DFT results

compound, symmetry, system, functional, remark, result, measured
Cr3Si-type Mo3Si, -, "W atom occupying a Mo lattice site, 16.7% W", DFT (PBE), -, mean density of states in a window of roughly ±0.4 eV centred on E_F 0.472 states/eV per atom, -
Ta2WMoS8, Pmm2, "neutral S vacancy (next to 1 Mo and 2 Ta), 24-atom cell, from the pure elements", PBE+D3(BJ), -, energy of formation 3.25 eV, -
MnTaGe4, C2/m, "(1 0 0) facet, 4.1 Å film", DFT-LDA, -, theoretical band gap 0.00 eV, -
AuHg3O2, Pmma, -, rSCAN, -, mean density of states in a window of roughly ±0.4 eV centred on E_F 0.321 states/eV per atom, -
MgSiO3, C2/m, "(0 0 1) facet, 22.1 Å film", DFT (PBEsol), -, surface formation energy 1.58 J/m^2, -
rutile RhO2, -, "(1 0 0) facet, 11.2 Å film", DFT-LDA, -, work function 6.72 eV, -
B3NP2, Imm2, "(100) surface, 6.0 Å film", DFT (PBEsol), -, surface formation energy 1.39 J/m^2, -
cubic diamond (C), -, "(1 1 1) facet, 18.6 Å film, hydrogen-capped", RPBE+D3, -, ionization potential 3.35 eV, -
Co2Hf3Si3, Cmcm, "Ti atom occupying a Hf lattice site (15-fold site), 8.33% Ti", r2SCAN meta-GGA, -, a 3.804 Å; cell parameter along the b axis 9.863 Å; c-axis length 12.66 Å; average distance from the dopant site to its 15 nearest neighbors 3.013 Å; relative change in volume per atom -0.731 %, -
BiPTa2O4S4, Cm, "freestanding sheet, 2 layers", rev-vdW-DF2, -, theoretical min. direct gap 2.053 eV, -
InGaAlSb3, Imm2, "neutral Al interstitial, under +2% of biaxial strain in the (100) plane ({100} on the underlying tetragonal axes), 30-atom cell, from the pure elements", PBE+D3(BJ), doubtful: it includes the strain energy of another functional's geometry, energy of formation 1.95 eV, -
PtLi, Pm-3m, "neutral Li-site vacancy, 32-atom cell, Pt-rich", PET-MAD-S 1.6 (machine-learned potential), -, energy of formation 0.91 eV, -
MoSeTe, P63mc, -, PET-OMAD-S+D3(BJ) (machine-learned potential), -, volume 20.6 A^3/atom, -
SnGe5, P3m1, "neutral Ge-site vacancy (site 5 of 5), 24-atom cell", r2SCAN meta-GGA, -, average outward movement of the atoms coordinating the defect site -0.271 Å; maximum host-atom displacement 0.294 Å, -
alpha-NaS, -, -, r2SCAN meta-GGA, doubtful: it includes the strain energy of another functional's geometry, E_f -1.02 eV atom⁻¹, "formation enthalpy -94.9 kcal/mol for Na2S2, or -1.03 eV/atom (298 K)"
Li3PSe4, I-42m, "(1 0 0) facet, 6.0 Å film", PET-OMAD-S+D3(BJ) (machine-learned potential), -, surface formation energy 0.63 J/m^2, -
MoWS4, P-6m2, "V substituting for Mo, 1 in 4", PET-OMat-S+D3(BJ) (machine-learned potential), -, ΔE_sub -0.07 eV, -
Pt, -, -, DFT (PBEsol), -, mean density of states in a window of roughly ±0.4 eV centred on E_F 1.483 states/eV per atom, -
MoW2S4Se2, -, freestanding sheet, WC, -, m_e* 0.39 m₀, -
Au2Ag, Immm, "(0 1 0) facet, 4.1 Å film", DFT (PBEsol), -, surface formation energy 1.19 J/m^2, -
Re2N, P63/mmc, "(10-10) facet, 4.9 Å film", DFT (PBE), -, work function 5.08 eV, -
In3GaSe3S, Pm, "sheet, 1 layer", PBE+D3(BJ), -, cleavage energy E_cl 0.31 J/m^2, -
gamma-Nb4N3, I4/mmm, -, DFT (PBE), -, mean density of states in a window of roughly ±0.2 eV centred on E_F 0.402 states/eV per atom, -
TaP, P-6m2, "(11-20) facet, 9.9 Å film", DFT (PBEsol), -, mean density of states in a window of roughly ±0.2 eV centred on E_F 0.481 states/eV per atom, -